{"formula": "cubic Si", "sg": "Fd-3m, No. 227", "case": "titanium interstitial at the 90° Shockley partial, Burgers vector 1/6⟨112⟩, line along ⟨110⟩, glide plane (111), core structure: glide set, with the single-period reconstruction, one defect per 15.4 Å of line", "xc": "HSE06 on r²SCAN geometries", "remark": "the same calculation in r2SCAN missed its lab check; the clean core has a lower form, which was corrected for", "binding energy to the dislocation (positive = attractive) at a Fermi level 0.1 eV above the VBM [eV]": 0.46, "binding energy to the dislocation (positive = attractive) at a Fermi level 0.98 eV above the VBM [eV]": 0.54}